| Formula | Case | Theory | Remark | ¹⁷O QCC (C_Q) [MHz] | η (EFG) |
|---|---|---|---|---|---|
| amorphous phase of InGaZnO4 (270 K/ps quench) | O atom (bonded to 2 In and 1 Zn at 1.92 to 2.12 Å), melt-quench model no. 6, without defects | r²SCAN | such values missed their lab check; a learned potential made the glass | 3.11 | 0.78 |